{"compound": "amorphous In2O3", "system": "In atom (bonded to 6 O; 3.94 Å from the defect) at interstitial H (charge -1; as a hydroxyl; nearest metals In at 2.5 Å, In at 2.6 Å, In at 2.7 Å, In at 2.9 Å and In at 3.0 Å)", "method": "LAK on r2SCAN geometries", "remark": "such values missed their lab check, which had only other elements; a learned potential made the glass; it may ionize in a larger cell; metals trap two of the electrons, and in HSE06 such forms are almost never as stable as charge +1; the sign means little, as η is near 1", "¹¹⁵In C_Q [MHz]": -140}
{"compound": "prereaction complex for gas-phase formation of MoH(C6H6)I(CO)2 from Mo(C6H6)(CO)2 and HI by oxidative addition (OA)", "system": "calculated as a singlet", "method": "PW6B95-D3(BJ)//ωB97X-D3(BJ)", "remark": "not checked against measurements", "enthalpy at 298 K with respect to the infinitely separated reactants [kJ mol⁻¹]": -82.8}
{"compound": "hexagonal La2O3", "space_group": "P-3m1", "system": "pair made of an yttrium-on-lanthanum substitution and an yttrium-on-lanthanum substitution, charge -1, spin 1/2, about C1 symmetry, nucleus: La with 7 O at 2.34 to 2.93 Å, 3.79 Å from the atom with the most spin", "method": "HSE06", "remark": "the defect's images may have set the spin's place", "Voronoi spin population of the atom [electrons]": 0.089, "s contribution to the site's PAW-sphere spin magnetisation [electrons]": 0.001, "p-projected spin magnetization within the atom's PAW sphere [electrons]": 0.003, "atomic d spin population ρd (PAW sphere) [electrons]": 0.039, "f-electron spin density integrated over the atomic PAW sphere [electrons]": 0.010}
{"compound": "amorphous Al2O3 with a surface OH concentration of 7.2 per nm²", "system": "reaction O-H* + TiCl4 → O-TiCl3* + HCl (first ligand exchange), in-plane supercell area 1.11 nm²", "method": "RPBE//r2SCAN+rVV10", "remark": "not checked against measurements; one patch of a glass that a learned potential made", "ΔE_ads before reaction (negative if bound) [eV]": 0.39}
{"compound": "a Si dangling bond (backed by two Si and one O) near the interface of Al2O3 on Si(001)", "system": "0.6 Å into the Si from interface 1, the upper (001) face of Si against Al2O3, total charge 0, reaction: Si-H + NH3 → Si-NH2 + H2", "method": "HSE06", "remark": "one path at one site in one model; the bonds that change differ from those named; not checked against measurements", "relative energy of the initial configuration (zero: neutral passivated defect alone + gaseous NH3) [eV]": 0.37, "E(TS) w.r.t. isolated passivated site (q = 0) + gas-phase NH3 [eV]": 1.43}
{"compound": "wurtzite GaN", "space_group": "P63mc", "system": "Si on Ga's site next to a vacancy of Ga, net spin 1 μB at charge +1 and 2 μB at charge 0", "method": "HISS", "remark": "the spin is unsure; may be a broken-symmetry spin state; such values missed their lab check", "energy released on relaxing charge state +1 from the equilibrium geometry of charge state 0 to its own [eV]": 0.72, "dimensionless Huang–Rhys coupling constant S for the defect relaxing in charge state +1 from its charge 0 geometry": 17, "effective phonon energy at charge +1, +1/0 configuration coordinate [meV]": 38, "energy released on relaxing charge state 0 from the equilibrium geometry of charge state +1 to its own [eV]": 0.72, "dimensionless Huang–Rhys coupling constant S for the defect relaxing in charge state 0 from its charge +1 geometry": 16, "effective phonon energy at charge 0, +1/0 configuration coordinate [meV]": 39}
{"compound": "sublimation Al2(C6H14NO)2(Me)4(s) → Al2(C6H14NO)2(Me)4(g) (C6H14NO has SMILES CC(C)N([O-])C(C)C)", "system": "molecular solid, P-1, 1 f.u. per primitive cell", "method": "rev-vdW-DF2", "remark": "this method missed its lab check on differences between like compounds; probably too high, as the crystal has no thermal expansion or disorder; a very soft mode may overstate the entropy and pressure", "sublimation entropy ΔS_sub at 298 K and 1 bar [J/(mol K)]": 243}
{"compound": "adsorbate-free Si0.25Ge0.75(001)-2×1", "system": "band of the antisymmetric C-H stretch of CH3 bonded to Si (2 modes per cell) at the reacting site after the step SiH3CH3(g) → SiH2CH3* + H* (at the two atoms of one dimer (bare Si and bare Si)), 2.5 nm² per periodic cell", "method": "PBEsol", "remark": "not checked against measurements; the product may have lower forms", "IR intensity per cell with the field normal to the surface [km/mol]": 1.4}
{"compound": "amorphous SiO2 surface with 4.1 OH groups per nm²", "system": "band of the O-H stretch of OH bonded to Si (2 modes per cell) at the reacting site after the step O-H* + O-Ru(C5H5)* → (O)2Ru* + CpH (earlier: RuCp2 binds at O-H and loses Cp as CpH), 1.5 nm² per periodic cell", "method": "r2SCAN+rVV10", "remark": "such values missed their lab check in r2SCAN+rVV10; one small patch, and a learned potential made the glass; the product may have lower forms", "harmonic vibrational frequency (intensity-weighted average) [cm^-1]": 3843, "anharmonic frequency (Morse estimate) [cm^-1]": 3659, "harmonic frequency of the deuterated isotopologue (D replacing H) [cm^-1]": 2799}
{"compound": "tetragonal (P42/nmc) HfO2:Y with Y at a cation-site fraction of 12.5% and compensating V_O at an O-site fraction of 3.12%", "system": "epitaxially strained to the (001) plane of the polar phase at -2% biaxial strain, in its own lowest-energy orientation, single Hf28Y4O62 SQS", "method": "PBEsol", "remark": "not checked against measurements; the tetragonal cell is distorted, and is tetragonal only on average", "pseudocubic lattice parameter, shortest axis [Å]": 4.954, "intermediate pseudocubic lattice constant [Å]": 5.134, "longest pseudocubic lattice constant [Å]": 5.163}
{"compound": "Zr- and O-deficient SrZrO3 perovskite (1 V_Zr and 2 V_O in 8 formula units)", "system": "lowest-energy configuration found, zero stress, space group P1", "method": "r2SCAN+rVV10", "remark": "not checked against measurements; the perovskite cell is partly reconstructed", "normalized projection of the VBM onto O atoms": 0.90, "normalized projection of the VBM onto Sr atoms": 0.06, "fractional contribution of zirconium to the conduction band edge": 0.83, "fractional contribution of strontium to the conduction band edge": 0.11, "fractional contribution of oxygen to the conduction band edge": 0.06}
{"compound": "amorphous In-Ga-Zn oxide (In:Ga:Zn = 1:3:6)", "system": "O atom (bonded to 4 Zn; 2.58 Å from the defect) at an O vacancy holding one H (charge -1; as H on metal; the missing O was bonded to 1 Ga and 3 Zn; nearest metals Zn at 1.5 Å, Ga at 1.7 Å, Zn at 2.0 Å, Zn at 2.3 Å and Ga at 3.4 Å)", "method": "LAK on r2SCAN geometries", "remark": "such values missed their lab check; a learned potential made the glass; metals trap two of the electrons, and in HSE06 such forms are almost never as stable as charge +1; the sign means little, as η is near 1", "C_Q(¹⁷O) [MHz]": -2.51}